First-principles data

DD-PBE0 on HSE06 geometries run on monoclinic HfO2 in No. 14, complex formed by N incorporated on the O sublattice and an interstitial H atom, charge -1, spin 1/2, on the O site with 3 Hf at a mean 2.08 Å, about C1 symmetry, nucleus: Hf with 6 O at 2.11 to 2.25 Å, 1 N at 2.15 Å and 1 H at 2.39 Å, with the most spin (remark: this charge is never the stable one) finished: Voronoi spin population of the atom = 0.251 electrons
transition-state theory on ωB97M(2)//PBE0-D3(BJ) run on gas-phase reaction AsH2(OiPr) → AsH3 + Me2CO (remark: not checked against measurements) finished: log10 of the high-pressure-limit unimolecular rate constant k∞ in s⁻¹ at 200 °C = -17.4, log10 of the high-pressure-limit unimolecular rate constant k∞ in s⁻¹ at 300 °C = -12.1, log10 of the high-pressure-limit unimolecular rate constant k∞ in s⁻¹ at 400 °C = -8.3
r2SCAN+rVV10 run on bare Rh(111), C atom (bonded to 3 H and C; C-C 1.50 Å) of intact adsorbed acetylacetone (enol), coverage 1.01 per nm² finished: length of the shortest carbon–hydrogen bond = 1.09 Å, max. C-H bond distance = 1.10 Å, vertical distance above the highest heavy atom of the adsorbate-free surface = 2.8 Å
CCSD(T)//ωB97X-D3(BJ) run on gas-phase negative ion formation via e⁻ + BFBr2 → BBr2⁻ + F (remark: not checked against measurements) finished: thermodynamic threshold (T = 0 K) = 5.29 eV
optB88-vdW//rev-vdW-DF2 run on reaction Ir(EtCp)(chd)* + O* → Ir(cyclo[C(CHCH3)CHCHCHCH])(chd)* + OH* on Ir(111), chd: 1,3-cyclohexadiene (remark: this method puts whole depositions too far uphill) finished: reaction energy relative to isolated adsorbed species, without coadsorbate interactions = -2.52 eV
HSE06 on r2SCAN geometries run on a-In-Ga-O (cation ratio In:Ga = 3:1), Ga atom (bonded to 4 O at 1.81 to 1.90 Å) (the higher in coupling of 2 such), defect-free quenched configuration #2 (remark: such values missed their lab check; a learned potential made the glass) finished: C_Q (e²qQ/h) of ⁷¹Ga = 16.5 MHz
B3LYP-D4/C-PCM run on first activated complex formed when an aqueous OH⁻ ion breaks the silicon–germanium bond of the SiGe model compound SiH(GeH3)(OH)-GeH3, 3 further explicit waters, etchant at 1 mol/L, associative path; at this point: Si-O forms and H transfer finished: Si-Ge bond distance (bond to the leaving group) = 2.389 Å, abs(ν_imag) = 83 cm^-1, r(Si–O, forming) = 2.575 Å, attack angle relative to the bond to the leaving group = 78 °
HSE06 on r2SCAN geometries run on a-InGaZnO (In:Ga:Zn = 2:1:2), Ga atom (with a share of the trapped electrons; neighbours O at 1.86, 1.90, 1.91 and 1.99 Å; nearest metal In at 2.65 Å; 2.7 Å from the defect) at interstitial H (charge -1; as a hydroxyl; nearest metals Zn at 2.3 Å, In at 2.5 Å, Zn at 2.5 Å, In at 2.6 Å and Ga at 2.7 Å) (remark: such values missed their lab check; a learned potential made the glass; it may ionize in a larger cell; metals trap two of the electrons, and in HSE06 such forms are almost never as stable as charge +1; includes a lasting rearrangement of the glass) finished: C_Q (e²qQ/h) of ⁷¹Ga = -9.2 MHz, EFG asymmetry parameter η = 0.84
HSE06 on r2SCAN+rVV10 geometries run on a free-standing (010) film of 6 cation layers cut from polar orthorhombic (Pca21) ZrO2, polar axis c, 1×2 cell, bare (remark: not checked against measurements; the k-mesh can miss a band edge) finished: electron affinity from the bulk band edge for the surface with the higher vacuum level = 3.64 eV, χ (bulk CBM, lower-E_vac side) = 2.89 eV
ωB97M-V//ωB97X-D3(BJ) run on gas-phase OsOF fragmenting into OsF and atomic oxygen (remark: not checked against measurements; includes a large, rough spin-orbit shift) finished: 0 K bond dissociation energy = 5.89 eV
r2SCAN+rVV10 run on bare GaAs(110), etch step HCl(g) → Cl (on 1 Ga) + H (on 1 As) (HCl splitting its H-Cl bond, starting over Ga and As), 1.35 nm² cell (remark: its k-points omit Γ, so the gap may be too wide) finished: energy of the highest occupied state of the initial slab, referenced to vacuum = -5.55 eV, E_LUMO (slab, before reaction, vs. vacuum) = -3.87 eV
optB88-vdW//r2SCAN+rVV10 run on TiN(100) (clean surface), reaction [C4H9S]* + WCl5 → Cl* + [C4H9S]WCl4 at a full inhibitor layer of butanethiol (bound by BuSH → C4H9S* + ½ H2; 5.6 per nm²), less one molecule per cell,, 1.78 nm² periodic slab model (remark: not checked against measurements; other bonds change too; the reference layer relaxed to a lower form) finished: ΔE, separated reactants → separated products = 0.19 eV
LDA run on Mg-Ti co-doped wurtzite GaN with 16.7% Mg and 16.7% Ti on the cation sites, (0001) film, in-plane biaxial strain -2%, a single quasi-random Ga32Mg8Ti8N48 configuration (remark: not checked against measurements) finished: ε⊥(0) relative to c at fixed strain = 10.78, static dielectric constant parallel to c at constant strain, ε∥^S = 12.33
LAK on r2SCAN geometries run on a-InGaZnO (In:Ga:Zn = 1:3:2), O atom (neighbours Ga at 1.90 Å (which has 3 O), Ga at 1.92 Å (5 O), Zn at 2.04 Å (4 O); 3.08 Å from the defect) at an O vacancy holding one H (charge 0; as H on metal; the missing O was bonded to 2 Ga and 1 Zn; nearest metals Ga at 1.6 Å, Ga at 1.9 Å, Zn at 2.2 Å, Ga at 3.2 Å and Ga at 3.3 Å) (remark: not checked against measurements; a learned potential made the glass; this form is never the stable one in HSE06) finished: isotropic ¹⁷O hyperfine constant a_iso = -52.1 MHz, principal value of A(¹⁷O) with the smallest magnitude = -36.6 MHz, intermediate-magnitude principal value of the ¹⁷O hyperfine tensor = -36.9 MHz, ¹⁷O hyperfine tensor eigenvalue of greatest magnitude = -82.8 MHz
CCSD(T)//ωB97X-D3(BJ) run on ionizing collision of an electron with a free As2H4 molecule producing AsH2AsH + H⁺ + 2e, parent molecule: diarsane finished: thermodynamic threshold (T = 0 K) = 16.65 eV
PBEsol run on Ir65N35 in amorphous form, from a melt-quench simulation (remark: some light atoms bonded to each other; partly a metal with trapped N2 molecules; its elements have begun to separate, so it may depend on the cell's size; not fully relaxed; a learned potential made the glass) finished: minimum N–N nearest-neighbour separation = 1.11 Å, d_min(N–Ir) = 1.75 Å, minimum Ir–Ir nearest-neighbour separation = 2.45 Å